Simulation summary

The etch step CHF3(g) → CHF2 (on 2 Cu) + F (on 2 Cu) (CHF3 breaking its C-F bond) on bare Cu(110) surface (surface area of 1.08 nm² per cell) was studied in r²SCAN+rVV10 (remark: not checked against measurements), where its activation energy from the adsorbed state equals 1.40 eV, its transition-state energy relative to the separated reactants equals 1.13 eV, its reverse barrier equals 1.80 eV and its overall activation energy, taken as the largest climb from any state to a later one equals 1.40 eV.
A neutral Al atom on C's site in H-passivated diamond(110) (A = 1.07 nm² per surface cell) was studied in r²SCAN+rVV10 (remark: includes a rearrangement of the surface), where its q_Bader(Al), second atomic layer equals 2.41 e.
Within r²SCAN+rVV10 on rescaled r²SCAN geometries, H trapped at a vacancy of Ta in TaSi2 in P6222 (H next to 2 Si and 1 Ta) (remark: not checked against measurements) is found to have an interstitial H–vacancy binding energy without zero-point correction (positive = attractive) of 0.57 eV and a vacancy trap binding energy for the hydrogen interstitial (attraction positive, r2SCAN ZPVE included) of 0.59 eV.
Within PBEsol, the band of the rock of NH2 bonded to Si (mixed with the bend of NH bonded to two Si; the lower in wavenumber of 2 such; one mode per cell) at the reacting site before the step N-MoF5* + N2H4 → N-MoF4(NHNH2)* + HF (earlier: MoF6 binds at N-H and loses F as HF; one surface proton had also moved) on β-Si3N4(0001) with 6.0 NH2 and 6.0 NH per nm² (1.5 nm² cell) (remark: such values missed their lab check in r2SCAN+rVV10) is found to have a harmonic frequency ω of 782 1/cm.
Within r²SCAN+rVV10, the reaction H2O(g) + H* → OH* + H2(g) (exchange with a surface group; the molecule's H atom bonds to the surface group's H atom, and the rest of the molecule stays on the surface) at a surface Al atom on otherwise clean AlN(10-10) (1.23 nm² cell) (remark: not checked against measurements) is found to have a precursor-state adsorption energy before reaction (negative = bound) of -1.58 eV, a reaction energy after desorption of the gaseous product, relative to the separated reactants of -1.22 eV, a reaction energy excluding product desorption (separated reactants to adsorbed products) of -1.48 eV and an E_des of the gaseous product of 0.26 eV.
Indium on the hafnium site complexed with magnesium on the hafnium site in monoclinic hafnia (ground-state structure at each charge state q) was studied in r2SCAN (remark: the pair may not be bound; its two charges lie on unlike sites or axes; not checked against measurements), where its ε(−1/−3) − Ev equals 0.88 eV, its pressure derivative of the (-1/-3) level position above the valence-band maximum equals 13 meV/GPa and its pressure coefficient of EC − ε(-1/-3) equals -7 meV/GPa.
HCl on the (001) face of Al/Cu-terminated η2-CuAl in the b < c < a setting was studied in optB88-vdW//rev-vdW-DF2 (remark: the same calculation in rev-vdW-DF2 missed its lab check on binding energies), where its Gibbs adsorption energy within the harmonic approximation at 200 °C and 10 Pa equals 0.63 eV, its Gibbs adsorption energy within the harmonic approximation at 300 °C and 10 Pa equals 0.83 eV and its Gibbs adsorption energy within the harmonic approximation at 400 °C and 10 Pa equals 1.03 eV.
Within PBEsol + defect scattering theory, interstitial O next to a vacancy of Sc in Al2Sc in Fd-3m (remark: not checked against measurements) is found to have a dρ_0/dc (c → 0) of 45.7 μΩ cm per at.%.
One CO2 molecule in vitreous GeSe2 (guest stationary in the most stable position of one cell, its centre 3.15 Å from the nearest atom of the empty glass, nearest guest–host pair C–Se at 3.34 Å) was studied in r²SCAN+rVV10 (remark: a learned potential made the glass), where its harmonic wavenumber ν̃ of the highest-frequency guest mode in a rigid glass matrix equals 2390 1/cm, its rigid-host harmonic frequency ω of guest mode 2 (in descending order of frequency) equals 1350 1/cm, its 3rd highest harmonic normal-mode frequency of the gas species with the glass network fixed equals 620 1/cm, its harmonic wavenumber ν̃ of the 4th highest guest mode in a rigid glass matrix equals 610 1/cm, its harmonic wavenumber ν̃ of the 5th highest guest mode in a rigid glass matrix equals 110 1/cm and its harmonic wavenumber ν̃ of the 6th highest guest mode in a rigid glass matrix equals 90 1/cm.
Within LAK on r²SCAN geometries, a Zn atom (bonded to 4 O at 1.90 to 2.15 Å) in amorphous In-Zn oxide (In:Zn = 1:2) (defect-free, quenched sample 4) (remark: such values missed their lab check; a learned potential made the glass) is found to have a ⁶⁷Zn NQCC (C_Q) of 27.6 MHz.
the aqueous oxidation of the Ge-Si bond of Ge(OH)3-SiH3 (a cluster model of SiGe) by peracetic acid with HF (3 further explicit waters, etchant at 1 mol/L, its parts already together, multistep oxidation) was studied in ωB97M-V/SMD//B3LYP-D4 (remark: this method missed its lab check; the vibrations don't confirm a saddle), where its electronic energy of the eighth transition state relative to the separated reactants (H transfer) equals -53.5 kJ/mol.
A Ga atom (bonded to 4 O; 3.98 Å from the defect) at an O vacancy holding one H (charge +1; as H on metal; the missing O was bonded to 3 In; nearest metals In at 2.0 Å, In at 2.5 Å, In at 3.2 Å, In at 3.3 Å and Ga at 3.5 Å) in amorphous 3:2:1 indium-gallium-zinc oxide was studied in HSE06 on r²SCAN geometries (remark: such values missed their lab check; a learned potential made the glass), where its quadrupole interaction constant C_Q of the ⁷¹Ga nucleus equals 24.3 MHz.
Within LAK on r²SCAN geometries, an O atom (bonded to 2 In and 1 Ga; 3.08 Å from the defect) at an O vacancy (charge +2; the missing O was bonded to 2 In and 1 Ga; nearest metals Ga at 2.4 Å, In at 2.4 Å, In at 2.4 Å, Zn at 3.0 Å and In at 3.6 Å) in amorphous 1:2:1 indium-gallium-zinc oxide (remark: such values missed their lab check; a learned potential made the glass) is found to have a ¹⁷O QCC (C_Q) of 6.30 MHz.
Within r²SCAN+rVV10, the reaction H(g) + CH3* → CH4(g) (abstraction by a radical) at a surface C atom at a step's edge on H-precovered 4H-SiC(0001) surface with bilayer steps, bare only where the reaction needs open sites (neighbouring C atom carrying H, lateral cell area 2.62 nm²) is found to have a transition-state interatomic distance of the H–C bond made in the reaction of 1.52 angstrom, a TS bond length of the C–C bond that is cleaved of 1.90 angstrom and a lower bound on the imaginary vibrational wavenumber of the transition state of 1227 1/cm.
Dissolved W in Ni2Al3 in P-3m1 (rich limits set by the pure elements or spontaneous vacancies, ignoring other compounds) was studied in optB86b-vdW on r²SCAN geometries (remark: the same calculation in r2SCAN missed its lab check), where its Ni-rich equilibrium activation enthalpy of diffusion via V_Al, with its most stable site as the zero of energy equals 2.78 eV and its equilibrium activation energy for diffusion by the Al vacancy mechanism, relative to its most stable site (Al-rich limit) equals 4.20 eV.
the surface step Ti(CH3)Cl3* + H* ⟶ TiCl3* + CH4* on Al3Ti(110) terminated by Al was studied in rev-vdW-DF2 (remark: this method missed its lab check; the barrier may be far too high, as the path may not begin at the reactant's lowest pose), where its ΔE‡ from the separately adsorbed reactants equals 0.96 eV.
Within r²SCAN (VASP), substitutional La on the Au site at the (111) intrinsic stacking fault in gold in Fm-3m (remark: this method missed its lab check) is found to have a change in fault energy per 1% of sites, estimated for a dilute random solid solution of -2.7 mJ/m².
Within HISS, sulfur on the oxygen site in β-gallium(III) oxide (O site with 3 Ga ligands, mean bond length 1.91 Å, net spin moment 0 μB when the charge is +2 and 1 μB when it is +1) (remark: one charge is never the lowest (negative U)) is found to have a configuration coordinate displacement ΔQ for the +2/+1 transition of 5.92 amu^½ Å and a largest atomic displacement between the +2 and +1 charge states of 0.83 angstrom.
a shorted metal-ferroelectric-metal structure of Pca2_1 HfO2(001) with Ti-terminated TiN(111) as top and bottom electrodes (8 cation planes thick, rock-salt TiN strained to fit the film, abrupt single-domain model, polarization counted from cubic fluorite, with 1 O removed for each outermost cation at its top interface, polarized toward the top interface, planes counted from the interface that the polarization points away from) was studied in r²SCAN+rVV10 (remark: not checked against measurements), where its N(EF) in cation plane 7 equals 0.13 per eV per cation and its N(EF) in cation plane 8 equals 0.62 per eV per cation.
Within RPBE on r²SCAN geometries, palladium diffusion via vacancies in titanium disilicide in Cmcm (on the Ti site, paired with a V_Ti, axes a < c < b) (remark: not checked against measurements) is found to have a binding energy of the solute–vacancy pair (positive values mean binding) of 0.18 eV.
Within transition-state theory with Eckart tunneling on r²SCAN-D4//ωB97X-D3(BJ), the gas-phase ligand-exchange reaction Rh(acac)(1,5-cod) + SiCl4 → Rh(1,5-cod)Cl + SiCl3OC(CH3)(CHC(CH3)(O)) (acac: acetylacetonate, cod: 1,5-cyclooctadiene) (remark: not checked against measurements) is found to have a log₁₀ of the rate coefficient in cm³ molecule⁻¹ s⁻¹ at 100 °C in the high-pressure limit of -23.4, a log₁₀ of the rate coefficient in cm³ molecule⁻¹ s⁻¹ at 200 °C in the high-pressure limit of -21.8, a log₁₀ of the rate coefficient in cm³ molecule⁻¹ s⁻¹ at 300 °C in the high-pressure limit of -20.7 and a log₁₀ of the rate coefficient in cm³ molecule⁻¹ s⁻¹ at 400 °C in the high-pressure limit of -20.0.
A surface O atom (bonded to 2 Zr, and to Zr of the adsorbate; 0.4 Å below the adsorbate-free surface's top heavy atom) beside the adsorbed product of the step O-H* + O-Zr(NMe2)3* → (O)2Zr(NMe2)2* + HNMe2 (earlier: Zr(NMe2)4 binds at O-H and loses NMe2 as HNMe2) on hydroxylated (-111) surface of monoclinic ZrO2 with 4.5 bridging OH groups per nm² (adsorbate coverage of 0.75 per nm²) was studied in HSE06 ΔSCF on r²SCAN+rVV10 geometries (remark: its lab check passed, but had no case like this; the product may have lower forms), where its O 1s binding energy (referenced to the vacuum level of the adsorbate-free surface, calibrated to one measured line) equals 534.19 eV and its O 1s chemical shift referenced to the substrate's own O 1s line equals -0.44 eV.
Within HISS, copper on the gallium site in zinc-blende gallium phosphide (total spin moment of 1 μB in the -1 charge state and 0 μB in the -2 charge state) is found to have a configuration coordinate displacement ΔQ for the -1/-2 transition of 1.68 amu^½ Å and a largest atomic displacement between the -1 and -2 charge states of 0.07 angstrom.
An Al atom (in C2H6AlO; bonded to O and C, and to 2 O of the surface) of the adsorbed product of the step O-AlEt2* + H2O → O-AlEt(OH)* + C2H6 (earlier: AlEt3 monomer binds at O-H and loses Et as C2H6) on OH-terminated amorphous Ta2O5 (4.7 OH nm⁻²) (adsorbate coverage of 0.79 per nm²) was studied in r²SCAN on r²SCAN+rVV10 geometries (remark: one small patch, and a learned potential made the glass; the surface is metastable, as it has a lower form; the product may have lower forms), where its ground-state Bader charge of Al equals 2.42 e, its atoms-in-molecules (AIM) charge on Al with the core vacancy present and its charge counted equals 2.75 e and its screening electrons gained by the adsorbate with the core hole (Bader count, which overstates charge transfer) equals 0.25.
Within PBEsol ΔSCF on r²SCAN+rVV10 geometries, a surface O atom (bonded to Ti, and to Ti of the adsorbate; accepting an H bond from O; 0.1 Å above the adsorbate-free surface's top heavy atom) beside the adsorbed product of the step O-Ti(NMe2)3* + O3 → O-Ti(NMe2)2(NMeCH2-OOOH)* (earlier: Ti(NMe2)4 binds at O-H and loses NMe2 as HNMe2) on hydroxylated anatase TiO2(001), with 4.7 terminal OH per nm² (coverage 0.78 per nm²) (remark: its lab check passed, but had no case like this; the real surface's full reconstruction is left out; the product may have lower forms) is found to have an O 1s binding energy (referenced to the vacuum level of the adsorbate-free surface, calibrated to one measured line) of 535.68 eV and an O 1s chemical shift referenced to the substrate's own O 1s line of 0.00 eV.
Within r²SCAN+rVV10, the band of the rock of CH3 bonded to N (mixed with the antisymmetric deformation of CH3 bonded to N; the highest in wavenumber of 3 such; 2 modes per cell) at the reacting site after the step O-SiMe3* + ZrCp(NMe2)3 → O-Zr(C5H5)(NMe2)2* + SiMe3(NMe2) (earlier: SiMe3(NMe2) binds at O-H and loses NMe2 as HNMe2) on α-cristobalite SiO2(101) surface with 4.9 single silanol groups per nm² (in-plane cell area of 1.6 nm²) (remark: the product may have lower forms) is found to have a weight of the assigned motion in the band of 65 %.
A vacancy of P next to interstitial H in zinc-blende InP in F-43m (charge +1, spin 1/2, about Cs symmetry, nucleus: P with 4 In at 2.55 to 2.56 Å, 6.46 Å from the atom with the most spin, mean of 2 alike) was studied in PBEsol on HSE06 geometries (remark: this charge is never the stable one), where its net spin within the atom's Voronoi cell equals 0.018 electrons.
Within ωB97X-D3(BJ), gaseous SeMe(NiPr2)⁺ (doublet, cation of: (diisopropylamido)(methyl)selenium) (remark: the ion is at best metastable) is found to have a Se–C distance (center to ligand) of 1.919 angstrom, a r(Se-N) of 1.776 angstrom and a ∠C–Se–N of 103 deg.
SiH2I2 on Ni-terminated δ-Ni2Si(100) (b < a < c setting) with 5.7 Cl nm⁻² preadsorbed (in-plane cell area 1.05 nm²) was studied in rev-vdW-DF2 (remark: an adsorbed state may be short-lived; it may split as it lands), where its q_Bader(ads) equals 0.19 e, its adsorption-induced work function shift Δφ equals -0.11 eV and its highest unscaled harmonic adsorbate frequency ω_max equals 2184 1/cm.
Rh (fcc) sigma-7 (321)[-111] symmetric tilt grain boundary with Ni solute (Rh substitutional site, 3.4 Å off the boundary plane, 1 solute/0.81 nm²) was studied in r2SCAN (remark: this method missed its lab check), where its segregation energy relative to a substitutional site in bulk Rh (negative = favorable segregation) equals -0.04 eV.
the reaction Ru(dmpd)2* → Ru(dmpd)* + dmpd* on Ru(0001) precovered with 3.8 NH per nm² (1.59 nm² cell, dmpd: 2,4-dimethylpentadienyl) was studied in RPBE//rev-vdW-DF2 (remark: the path may rise further; any barrier to entering the layer is left out; only an estimate, as no saddle converged), where its ETS − E(gas-phase reactant) equals 2.43 eV.
The band of the antisymmetric Ge-H stretch of GeH3 bonded to Si (2 modes per cell) at the reacting site after the step Ge2H6(g) → GeH3* + GeH3* (at two top atoms that face each other across a trough (bare Si and bare Si)) on otherwise H-covered Si(110) (1.3 nm² cell) was studied in r²SCAN+rVV10 (remark: the product may have lower forms), where its harmonic vibrational frequency of the band's lowest mode equals 2163 1/cm and its ν̃_harm of the band's highest-wavenumber component equals 2169 1/cm.